DFT results

| formula | system | theory | remark | net unpaired electron count at an internuclear distance of 0.6 Å | net unpaired electron count at an internuclear distance of 0.7 Å |
|---|---|---|---|---|---|
| isolated neutral Os–Hg diatomic system | lowest electronic state found, spin-unrestricted | scalar-relativistic r2SCAN | spin-contaminated, so the true ground state's may differ | 0.00 | 0.00 |